Computed values

formula; space group; method; largest atomic moment [μB]; magnetisation [T]; lead of parallel spins over the best other order [meV per magnetic atom]
Fe₂GeO₅; P-1, No. 2; r2SCAN+U; 4.00; 0.00; -48